Relaxed structures from a DFT study of Fe on Si's site in SiGe (F-43m)

They can include metastable forms and reference structures, such as a clean host or a free molecule. Learned potentials proposed many of the starting structures, and made any amorphous part.

A periodic cell (FeGe128Si127, charge -2, net moment 4 μB), relaxed in r2SCAN:
256
Lattice="-11.0934 11.0934 11.0934 11.0934 -11.0934 11.0934 11.0934 11.0934 -11.0934" pbc="T T T"
Si 6.935 9.704 -6.934
Si 12.481 9.701 -6.935
Si 6.929 15.252 -6.93
Ge 8.329 11.094 -5.556
Ge 13.856 5.549 -5.544
Ge 5.545 8.321 -5.545
Ge 11.092 8.313 -5.55
Ge 5.545 13.867 -5.54
Si 4.16 4.159 -4.161
Si 6.936 6.93 -4.163
Si 12.484 6.938 -4.155
Si 4.163 9.706 -4.153
Si 9.709 9.703 -4.164
Si 6.946 12.475 -4.171
Si 4.15 15.242 -4.145
Ge 2.771 2.776 -2.771
Ge 5.545 5.548 -2.772
Ge 11.092 5.543 -2.779
Ge 16.638 5.546 -2.774
Ge 8.321 8.319 -2.774
Ge 5.562 11.102 -2.784
Ge 11.091 11.093 -2.774
Ge 5.542 16.635 -2.768
Ge 2.772 19.407 -2.769
Ge 2.771 13.859 -2.746
Si 4.152 1.386 -1.379
Si 1.387 4.166 -1.384
Si 6.935 4.159 -1.389
Si 12.481 4.158 -1.392
Si 4.163 6.94 -1.387
Si 9.709 6.928 -1.39
Si 1.417 9.721 -1.372
Si 6.932 9.703 -1.39
Si 4.163 12.442 -1.382
Si 9.703 12.478 -1.386
Si 6.924 15.245 -1.377
Si 4.15 18.013 -1.375
Si 1.384 20.794 -1.384
Ge 2.769 -0.003 0.004
Ge 8.319 0 -0.001
Ge 13.862 0.004 -0.003
Ge 19.413 -0.002 0.001
Ge 0.002 2.777 0.004
Ge 5.545 2.775 0.001
Ge 11.095 2.77 -0.003
Ge 16.638 2.773 -0.001
Ge 8.329 5.537 0.001
Ge 13.865 5.545 -0.002
Ge 2.772 5.557 0.002
Ge 0 8.347 0.008
Ge 5.562 8.309 0.01
Ge 11.091 8.319 0
Ge 2.766 11.112 0.019
Ge 8.313 11.094 0.001
Ge 0.005 13.848 0.019
Ge 5.528 13.864 0.004
Ge 2.771 16.613 0.008
Ge -0.001 19.403 0.002
Si 4.163 9.711 1.35
Si 9.713 -1.379 1.388
Si 15.245 -1.379 1.387
Si 1.386 1.387 1.387
Si 6.932 1.387 1.387
Si 12.479 1.387 1.387
Si 18.026 1.387 1.387
Si -1.387 4.166 1.389
Si 4.158 4.166 1.386
Si 9.712 4.153 1.387
Si 15.245 4.153 1.388
Si 6.946 6.922 1.383
Si 12.479 6.932 1.387
Si 1.386 6.95 1.387
Si -1.392 9.711 1.425
Si 9.703 9.707 1.386
Fe 1.386 12.481 1.388
Si 6.922 12.48 1.387
Si 4.163 15.25 1.425
Si 1.386 18.01 1.387
Si -1.387 20.794 1.386
Ge 8.329 -2.763 2.773
Ge 13.865 -2.771 2.776
Ge 0.002 -0.003 2.77
Ge 5.545 -0.002 2.773
Ge 11.095 0.004 2.777
Ge 16.638 0 2.776
Ge -2.774 2.775 2.773
Ge 2.769 2.777 2.77
Ge 8.319 2.773 2.776
Ge 13.862 2.77 2.777
Ge 11.093 5.545 2.776
Ge 16.629 5.537 2.773
Ge -0.001 5.557 2.772
Ge 5.545 5.552 2.774
Ge 2.771 8.347 2.766
Ge 8.317 8.32 2.775
Ge 0.005 11.112 2.755
Ge 5.528 11.096 2.771
Ge 2.766 13.849 2.756
Ge -2.757 13.864 2.771
Ge 8.313 13.866 2.773
Ge 0 16.613 2.766
Ge -2.774 19.408 2.774
Ge 2.772 19.403 2.772
Si 4.15 6.947 4.15
Si 1.354 9.721 4.147
Si 1.417 15.24 4.147
Si -1.378 18.013 4.15
Si 9.709 -4.155 4.164
Si 15.254 -4.162 4.16
Si 6.935 -1.385 4.163
Si 12.481 -1.384 4.167
Si -1.381 1.386 4.153
Si 4.152 1.387 4.153
Si 9.706 1.388 4.166
Si 15.252 1.385 4.166
Si 1.384 4.166 4.158
Si 6.929 4.163 4.159
Si 12.477 4.158 4.167
Si -1.392 6.94 4.162
Si 9.704 6.935 4.16
Si 15.249 6.928 4.164
Si -4.161 9.703 4.164
Si 6.924 9.716 4.152
Si -1.392 12.442 4.156
Si 4.163 12.518 4.157
Si 9.703 12.482 4.161
Si -4.153 15.245 4.152
Si 4.163 18.02 4.162
Ge 8.321 -5.545 5.549
Ge 5.545 -2.775 5.547
Ge 2.771 -0.002 5.545
Ge 0 2.776 5.545
Ge 5.535 2.773 5.537
Ge -2.774 5.548 5.547
Ge 8.319 5.546 5.549
Ge 2.772 5.553 5.544
Ge -5.55 8.319 5.549
Ge 0.009 8.318 5.549
Ge 5.542 8.325 5.543
Ge 11.094 8.325 5.543
Ge 2.771 11.101 5.52
Ge 8.317 11.092 5.547
Ge -5.546 13.868 5.547
Ge 0 13.859 5.52
Ge -2.771 16.635 5.543
Ge 11.092 -2.77 5.554
Ge 8.32 0 5.553
Ge 13.865 0.002 5.558
Ge 11.093 2.772 5.558
Ge 13.866 5.543 5.554
Ge -2.791 11.102 5.559
Ge 5.562 13.858 5.559
Si 9.709 -6.93 6.939
Si 6.936 -4.156 6.938
Si 12.484 -4.165 6.929
Si 4.16 -1.386 6.936
Si 9.715 -1.376 6.948
Si 1.386 1.387 6.933
Si 6.919 1.391 6.922
Si -1.389 4.159 6.936
Si 4.155 4.164 6.929
Si 9.702 4.161 6.941
Si -4.165 6.93 6.938
Si 1.38 6.929 6.939
Si 6.928 6.937 6.93
Si 12.474 6.938 6.929
Si -6.938 9.703 6.939
Si -1.392 9.706 6.927
Si 4.15 9.718 6.92
Si 9.704 9.707 6.932
Si -4.175 12.475 6.946
Si 1.386 12.48 6.917
Si 6.946 12.485 6.946
Si -1.378 15.242 6.92
Si 4.163 15.254 6.927
Si 12.479 1.387 6.951
Ge 8.329 -8.32 8.33
Ge 11.092 -5.54 8.324
Ge 2.771 -2.768 8.325
Ge 8.322 -2.769 8.325
Ge 13.856 -2.775 8.319
Ge 5.548 -0.001 8.321
Ge 11.093 0.008 8.348
Ge -2.777 2.774 8.321
Ge 2.773 2.774 8.32
Ge 8.302 2.765 8.309
Ge 0.001 5.542 8.325
Ge 5.543 5.548 8.319
Ge 11.102 5.549 8.319
Ge -2.774 8.321 8.319
Ge 2.772 8.324 8.314
Ge 8.319 8.319 8.321
Ge -5.558 11.094 8.33
Ge -0.001 11.095 8.31
Ge 5.545 11.093 8.315
Ge 11.093 11.091 8.323
Ge -2.774 13.867 8.315
Ge 2.772 13.865 8.31
Si 9.712 -9.706 9.715
Si 6.935 -6.93 9.709
Si 4.16 -4.158 9.708
Si 9.715 -4.146 9.718
Si 1.386 -1.383 9.711
Si 6.941 -1.378 9.716
Si 4.162 1.388 9.707
Si 9.701 1.424 9.711
Si 12.448 4.146 9.721
Si 1.385 4.156 9.711
Si 6.932 4.164 9.704
Si -1.389 6.932 9.708
Si 4.155 6.938 9.703
Si 9.702 6.927 9.706
Si -4.164 9.704 9.709
Si 1.384 9.709 9.701
Si 6.929 9.708 9.704
Si -1.387 12.478 9.702
Si 4.158 12.482 9.702
Ge 8.32 -5.541 11.094
Ge 5.548 -2.773 11.093
Ge 2.774 0.002 11.096
Ge 8.337 0.003 11.097
Ge -0.003 2.772 11.096
Ge 5.551 2.773 11.095
Ge -2.777 5.546 11.093
Ge 2.773 5.548 11.094
Ge 8.302 5.558 11.103
Ge -5.548 8.314 11.094
Ge 0 8.322 11.092
Ge 5.535 8.33 11.095
Si 9.701 4.156 12.443
Si 6.919 -4.172 12.485
Si 4.162 -1.387 12.482
Si 1.386 1.387 12.481
Si 6.942 1.387 12.481
Si -1.391 4.16 12.482
Si 4.162 4.16 12.479
Si -4.147 6.945 12.485
Si 1.386 6.935 12.481
Si 6.919 6.945 12.476
Si -6.935 9.701 12.482
Ge 2.773 -2.774 13.868
Ge 8.302 -2.785 13.858
Ge -0.003 0.002 13.866
Ge 5.551 0.001 13.867
Ge 2.774 2.772 13.865
Ge -0.002 5.548 13.868
Ge 5.548 5.546 13.868
Ge -5.531 5.558 13.858
Si 1.385 -1.383 15.25
Si 4.162 1.385 15.254
Si -4.161 4.164 15.258
Si 1.386 4.156 15.25
Ge 2.773 0 16.642
Ge -0.002 2.774 16.642
Ge 2.771 5.542 16.636
Si 1.386 1.387 18.029
